C1 I1 Y1 (space group #12), nanosheet, 2L by PBE+D3(BJ) => density of states within about 0.2 eV of the Fermi level 0.284 states/eV per atom
C1 Hf1 N1 Zr1(11-20) (space group #160), 9.7 Å thick layer by GGA-PBE => density of states within about 0.2 eV of the Fermi level 0.367 states/eV per atom
TiNbRu4Al2 (space group R-3m) by r2SCAN meta-GGA => density of states within about 0.2 eV of the Fermi level 0.525 states/eV per atom
Co1 Ge1 Ni1 Si1(010) (space group #26), 11.8 Å thick layer by AM05 => density of states within about 0.2 eV of the Fermi level 0.389 states/eV per atom
C1 N1 Nb1 Ta1(11-20) (space group #160), 9.4 Å thick layer by GGA-PBE => density of states within about 0.2 eV of the Fermi level 0.448 states/eV per atom
body-centered cubic Nb(110), 7.0 Å thick layer by DFT-LDA => density of states within about 0.2 eV of the Fermi level 1.391 states/eV per atom
HfZrN (space group Cmmm), (100) surface, 3.7 Å film by AM05 => density of states within about 0.2 eV of the Fermi level 0.776 states/eV per atom
monoclinic MoTe2, nanosheet, 1 layer thick by rev-vdW-DF2 (remark: doubtful: the average over energy may be far from the value at the Fermi level itself, and can even change the other way) => density of states within about 0.2 eV of the Fermi level 0.229 states/eV per atom
alpha-NiS(10-10) (space group #194), 9.0 Å thick layer by r2SCAN meta-GGA => density of states within about 0.2 eV of the Fermi level 0.703 states/eV per atom
MnV (space group Pm-3m), (110) surface, 8.0 Å film by GGA-PBE (remark: doubtful) => density of states within about 0.2 eV of the Fermi level 1.041 states/eV per atom
ordered W0.5Mo0.5C(11-20) (space group #187), 4.3 Å thick layer by r2SCAN meta-GGA => density of states within about 0.2 eV of the Fermi level 0.614 states/eV per atom
Ge4 Nb1 Ti1(110) (space group #22), 8.6 Å thick layer by DFT-LDA => density of states within about 0.2 eV of the Fermi level 0.688 states/eV per atom
PtCoO2 delafossite(11-20), 5.7 Å thick layer by r²SCAN+rVV10 => density of states within about 0.2 eV of the Fermi level 0.390 states/eV per atom
Al3 Cu2(0001) (space group #164), 20.0 Å thick layer by GGA-PBEsol => density of states within about 0.2 eV of the Fermi level 0.302 states/eV per atom
rock-salt ZrN(001), 6.8 Å thick layer by r2SCAN meta-GGA => density of states within about 0.2 eV of the Fermi level 0.313 states/eV per atom
C1 N2 Zr3(10-10) (space group #164), 11.3 Å thick layer by optB88-vdW => density of states within about 0.2 eV of the Fermi level 0.324 states/eV per atom
ZrGe (space group Fm-3m), (001) surface, 10.8 Å film by GGA-PBEsol => density of states within about 0.2 eV of the Fermi level 0.229 states/eV per atom
C3 Nb1 Ta2 (space group #71) by GGA-PBE => density of states within about 0.2 eV of the Fermi level 0.306 states/eV per atom
LaCuSb2 (space group P4/nmm), (100) surface, 6.5 Å film by PBE+D3 => density of states within about 0.2 eV of the Fermi level 0.462 states/eV per atom
Pb, thin film exposing the (0001) face, approximately 12 Å thick, with Sn on the outermost Pb sites by MS2 => density of states within about 0.2 eV of the Fermi level 0.544 states/eV per atom
C1 Si1(10-10) (space group #194), 9.9 Å thick layer by GGA-PBEsol => density of states within about 0.2 eV of the Fermi level 0.432 states/eV per atom
LiPt2Sn (space group P63/mmc), (10-10) surface, 7.8 Å film by GGA-PBE (remark: doubtful) => density of states within about 0.2 eV of the Fermi level 0.428 states/eV per atom
Ca1 Sb2, thin film exposing the (010) face, approximately 9 Å thick, with Eu on the outermost Ca sites by PBE+U => density of states within about 0.2 eV of the Fermi level 0.521 states/eV per atom, spin polarisation near the Fermi level 2.40 %, largest spin moment on one atom 6.736 μB
B2 C1 Ni2 Y1(100) (space group #139), 3.5 Å thick layer by GGA-PBE => density of states within about 0.2 eV of the Fermi level 0.512 states/eV per atom
A7 Sb(11-20), 15.1 Å thick layer by GGA-PBE (remark: doubtful) => density of states within about 0.2 eV of the Fermi level 0.175 states/eV per atom
fcc ScH2(110), 5.0 Å thick layer by r2SCAN meta-GGA => density of states within about 0.2 eV of the Fermi level 0.405 states/eV per atom
NiCu4Al5 (space group Cm), (010) surface, 6.1 Å film by GGA-PBEsol (remark: doubtful) => density of states within about 0.2 eV of the Fermi level 0.491 states/eV per atom
Ag1 Al1(11-20) (space group #166), 4.4 Å thick layer by GGA-PBEsol => density of states within about 0.2 eV of the Fermi level 0.652 states/eV per atom
Co1 Fe1 Ni1(100) (space group #107), 6.1 Å thick layer by r2SCAN meta-GGA => density of states within about 0.2 eV of the Fermi level 0.756 states/eV per atom, spin polarisation near the Fermi level -66.73 %, largest spin moment on one atom 3.073 μB
Ag1 Cu1(11-20) (space group #156), 8.2 Å thick layer by GGA-PBEsol => density of states within about 0.2 eV of the Fermi level 0.285 states/eV per atom
MnFe2Co2 (space group Immm), (001) surface, 18.4 Å film by r²SCAN+rVV10 => density of states within about 0.2 eV of the Fermi level 0.735 states/eV per atom, spin polarisation near the Fermi level -49.73 %, largest spin moment on one atom 3.181 μB
fluorite-type PtAl2 (space group Fm-3m), (111) surface, 10.2 Å film by PBEsol+SOC => density of states within about 0.2 eV of the Fermi level 0.414 states/eV per atom